Calculated properties

PET-OMAD-S (machine-learned potential) run on HgIn₄As₄Se (112̄0) surface (space group R3m, #160), 4.3-Å-thick slab finished: surface energy = 0.37 J/m²
r²SCAN run on CdHgZn₃Se₅ (100) surface (space group Imm2, #44), 6.2-Å-thick slab (remark: doubtful: it includes the strain energy of another functional's geometry) finished: surface energy = 0.38 J/m²